We ran r2SCAN on the Σ43 (556)[1-10] symmetric tilt grain boundary in bcc W (remark: this method missed its lab check) and found that its GBE (grain boundary energy) is 2.676 J/m² and its grain boundary excess volume per unit area is 0.30 Å.

When a shorted capacitor of tetragonal (P4mm) PbTiO3 (001) between Rh-ended RhAl(001) electrodes (16 cation planes thick, ending in TiO2 below and PbO above, CsCl-type RhAl strained to fit the film, abrupt single-domain model, at the bottom electrode) is calculated with RPBE on r2SCAN+rVV10 geometries (remark: the same calculation in r2SCAN+rVV10 missed its lab check; the electrode is strained by up to 7.8%; carriers spilled into the film in r2SCAN+rVV10, so barriers and fields reflect a pinned band edge, not the interface; includes any change in the interface's bonding), the n-type Schottky barrier for P away from the electrode relative to P toward it is 1.19 eV.

We ran rev-vdW-DF2 on the Langmuir–Hinshelwood step cyclo[CCCH2CH2CCCH2CH](a) + O(a) → cyclo[CCCH2CHCCCHCH2](a) + OH(a) over Rh(211) and found that its dTS(C-H), breaking bond is 1.50 Å, its length of the forming H-O bond in the transition state is 1.20 Å, its magnitude of the imaginary frequency at the transition state in the rigid-slab approximation is 1578 cm^-1, its total net Bader charge of the adsorbed species in the TS geometry is -1.19 e and its ZPE difference between transition state and initial state is -0.19 eV.

We ran rev-vdW-DF2 on CH3C(CH2)C(CH3)CHO on Ru(10-15) and found that its minimum adsorbate–surface C–Ru distance is 2.16 Å, its minimum adsorbate–surface O–Ru distance is 1.99 Å, its longest C–C bond in the adsorbed species is 1.52 Å and its internal C-O bond length of the adsorbate is 1.34 Å.